Simulation summary

At the MEAM (force field) level, TiPt₇ (I4/mmm, tetragonal) shows a frequency of the lowest Γ-point optical mode (negative values denote imaginary frequencies) of 83.99 cm^-1.

At the PBEsol level, TiRu₂Ni₃Al₄ (P4mm, tetragonal) shows a frequency of the lowest Γ-point optical mode (negative values denote imaginary frequencies) of 86.67 cm^-1.

At the rVV10 level, Ti₂SiAsTe₂ (P4̄m2, tetragonal) shows a frequency of the lowest Γ-point optical mode (negative values denote imaginary frequencies) of 65.09 cm^-1.

According to PBEsol, IrRhCoNi (R3m, rhombohedral) has a frequency of the lowest Γ-point optical mode (negative values denote imaginary frequencies) of 99.39 cm^-1.

According to PBEsol, HfSbTe (Immm, orthorhombic) has a frequency of the lowest Γ-point optical mode (negative values denote imaginary frequencies) of 80.15 cm^-1.

At the PBEsol level, BeTlBr₃ (C2/m, monoclinic) shows a frequency of the lowest Γ-point optical mode (negative values denote imaginary frequencies) of 12.27 cm^-1.

At the SevenNet-l3i5 (machine-learned potential) level, VWGe₄ (P4/mmm, tetragonal) shows a frequency of the lowest Γ-point optical mode (negative values denote imaginary frequencies) of 92.89 cm^-1.

According to PET-OMat-S (machine-learned potential), VRh (P2/m, monoclinic) has a frequency of the lowest Γ-point optical mode (negative values denote imaginary frequencies) of 112.0 cm^-1.

At the PBEsol level, Zr₂Pt₂Ga (C2/c, monoclinic) shows a frequency of the lowest Γ-point optical mode (negative values denote imaginary frequencies) of 61.75 cm^-1.

According to PET-OMAD-S (machine-learned potential), BaPd₂Ge (R3̄m, rhombohedral) has a frequency of the lowest Γ-point optical mode (negative values denote imaginary frequencies) of 59.26 cm^-1.

According to MACE-MPA-0 (machine-learned potential), ScZr5Rh6 (Cmmm) has a frequency of the lowest Γ-point optical mode (negative values denote imaginary frequencies) of 61.70 cm^-1.

At the PBEsol level, Y₆GaTe₅ (C2/m, monoclinic) shows a frequency of the lowest Γ-point optical mode (negative values denote imaginary frequencies) of 53.30 cm^-1.

At the PBEsol level, Sn2GeSi (Pm) shows a frequency of the lowest Γ-point optical mode (negative values denote imaginary frequencies) of 25.28 cm^-1.

At the EAM (force field) level, Au4Ag5 (I4/mmm) shows a frequency of the lowest Γ-point optical mode (negative values denote imaginary frequencies) of 70.88 cm^-1.

At the PBEsol level, Ti₂MoAl (P4/mmm, tetragonal) shows a frequency of the lowest Γ-point optical mode (negative values denote imaginary frequencies) of 174.0 cm^-1.

According to PBEsol, SrScPt₂Ga₂ (P3̄m1, trigonal) has a frequency of the lowest Γ-point optical mode (negative values denote imaginary frequencies) of 63.53 cm^-1.

At the PBEsol level, Sn5BiSe6 (C2/m) shows a frequency of the lowest Γ-point optical mode (negative values denote imaginary frequencies) of 48.60 cm^-1.

At the PET-OMat-S (machine-learned potential) level, Cu₈Ge (I4/mmm, tetragonal) shows a frequency of the lowest Γ-point optical mode (negative values denote imaginary frequencies) of 122.5 cm^-1.

According to SevenNet-0 (machine-learned potential), K₂IrO₄ (C2/m, monoclinic) has a frequency of the lowest Γ-point optical mode (negative values denote imaginary frequencies) of 43.39 cm^-1.

According to PBEsol, In₅As₄Sb (Imm2, orthorhombic) has a frequency of the lowest Γ-point optical mode (negative values denote imaginary frequencies) of 37.33 cm^-1.

At the PBEsol level, Cd5Se4Te (I-4) shows a frequency of the lowest Γ-point optical mode (negative values denote imaginary frequencies) of 43.17 cm^-1.

According to EAM (force field), WNi₃ (P6₃/mmc, hexagonal) has a frequency of the lowest Γ-point optical mode (negative values denote imaginary frequencies) of -90.03 cm^-1.

According to rVV10, BiSb₂Te₄ (R3̄m, rhombohedral) has a frequency of the lowest Γ-point optical mode (negative values denote imaginary frequencies) of 37.04 cm^-1.

According to rVV10, CaCdI₄ (C2/m, monoclinic) has a frequency of the lowest Γ-point optical mode (negative values denote imaginary frequencies) of 37.60 cm^-1.